{"compound": "BiCd2AsO6", "space_group": "Cmc2_1, orthorhombic", "system": "neutral interstitial Li (Li_i), 40-atom cell, μi = μi(pure element)", "method": "SevenNet-0 (machine-learned potential)", "formation enthalpy [eV]": -1.57}
{"compound": "In6ZnBa", "space_group": "P4/mmm, tetragonal", "system": "neutral interstitial H (H_i), 32-atom cell, μi = μi(pure element)", "method": "r2SCAN+D3(BJ)-ATM", "formation enthalpy [eV]": 0.51}
{"compound": "AlMn3B4", "space_group": "Pmmm, orthorhombic", "system": "neutral antisite Al on the B sublattice (Al_B) (3-fold site), 32-atom cell, μi = μi(pure element)", "method": "r2SCAN", "remark": "doubtful: the cell may not be fully relaxed", "formation enthalpy [eV]": 4.42}
{"compound": "InAsS3", "system": "neutral S-site vacancy (V_S) (next to 1 As and 2 In) in a sheet, 20-atom cell, μi = μi(pure element)", "method": "SCAN", "remark": "doubtful: it includes the strain energy of another functional's geometry", "formation enthalpy [eV]": 1.70}
{"compound": "Hg2Cd4Se5Te", "space_group": "P3m1, trigonal", "system": "neutral interstitial H (H_i), 48-atom cell, μi = μi(pure element)", "method": "LDA", "remark": "doubtful: it includes the strain energy of another functional's geometry", "formation enthalpy [eV]": 0.81}
{"compound": "Ba3MgAg3", "space_group": "P-1", "system": "neutral Ba vacancy (7-fold site), 28-atom cell, from the pure elements", "method": "r2SCAN+SOC", "remark": "doubtful: it includes the strain energy of another functional's geometry", "formation enthalpy [eV]": 1.66}
{"compound": "La2Pd4GeAs3", "space_group": "P-4m2", "system": "neutral As interstitial, 30-atom cell, from the pure elements", "method": "MACE-MPA-0 (machine-learned potential)", "formation enthalpy [eV]": 1.95}
{"compound": "Ag2PdSc3", "space_group": "P4/mmm, tetragonal", "system": "neutral Sc-site vacancy (V_Sc) (14-fold site), 24-atom cell, μi = μi(pure element)", "method": "HSE06", "remark": "doubtful: it includes the strain energy of another functional's geometry", "formation enthalpy [eV]": 2.05}